crystal; space group; case; functional; remark; density of states within about 0.2 eV of the Fermi level [states/eV per atom]; mean Fermi velocity [10⁵ m/s]; spin polarisation near the Fermi level [%]; largest spin moment on one atom [μB]
Ti2MnFe; P4/mmm; biaxially strained by +0.75% in the (001) plane; r²SCAN; doubtful; 0.648; 3.619; -56.96; 1.534